Simulation summary

* a free-standing (100) film of 6 cation layers cut from antipolar orthorhombic (Pbca) HfO2, indexed on a 10.0 × 5.2 × 5.0 Å cell, with 4 H2O taken up on each face per 26 Å² cell: r²SCAN+rVV10 (remark: not checked against measurements; some molecules are loosely bound and turn easily; sensitive to the arrangement of H; the k-mesh can miss a band edge) electron affinity (from the bulk band edge, mean of both faces) 3.02 eV
* freestanding (110)-oriented cubic Fm-3m ZrO₂ thin film with a thickness of 12 cation layers, pristine surface, fixed symmetry: r²SCAN+rVV10 (remark: not checked against measurements; keeps its phase only while its symmetry is held; the k-mesh can miss a band edge) electron affinity (from the bulk band edge, mean of both faces) 1.75 eV
* slab model of the tetragonal Hf₀.₅Zr₀.₅O₂ (110) surface (P42/nmc, free-standing, 6 cation layers), hkl for a 3.6 × 3.6 × 5.2 Å cell, Hf/Zr planes alternating, 2 × (O → NH) per face per 26 Å²: one-shot HSE06 on r²SCAN+rVV10 orbitals and geometries (remark: not checked against measurements; it may have no barrier to the lower form; sensitive to the arrangement of H; only metastable; the k-mesh can miss a band edge) electron affinity (from the bulk band edge, mean of both faces) 0.75 eV